Q: What does HSE12s give for SrHgF₄ (P4/mmm) (on the lattice of CaHgF4)?
A: The onset of strong absorption (10 per μm) is 6.561 eV, the reflectance at 589 nm is 4.852 %, the refractive index at 589 nm is 1.565, the extinction coefficient at 589 nm is 0.000, the refractive index at 193 nm is 1.872 and the extinction coefficient at 193 nm is 0.089.

Q: What does PBEsol on HSE06 bands+SOC give for silicon phosphide (R3̄m) (+1% biaxial strain in the (0001) plane)?
A: The electron mobility at 300 K (mean over directions) is 213.8 cm²/(V s) and the electron mobility at 300 K (in the strained plane, on average) is 279.1 cm²/(V s).

Q: What does SevenNet-0 (machine-learned potential) give for NaBaAgSnSe4 (I-4)?
A: The formation energy is -1.0 eV/atom.

Task: estimate the SevenNet-0 (machine-learned potential) result for NiCuIn₄ (P4/mmm).
Answer: formation energy -0.1 eV/atom